Simulation summary

When a Zr_Hf-Mg_Hf pair in monoclinic hafnium dioxide (charge -1, spin 1/2, about C1 symmetry, nucleus: Hf with 7 O at 2.04 to 2.23 Å, 2.23 Å from the atom with the most spin) is calculated with HSE06 (remark: this charge is never the stable one; the isotropic part lacks core polarization), the isotropic hyperfine coupling constant of ¹⁷⁷Hf is -16.0 MHz and the ¹⁷⁷Hf anisotropic hyperfine parameter b (A∥ = a + 2b) is -0.73 MHz.